DFT results

crystal & space group & method & average volume per atom [A^3/atom] \\
\hline
orthorhombic thorium rhenium silicide Th$_3$Re$_5$Si$_5$ & Amm2, No. 38 & r²SCAN & 18.8 \\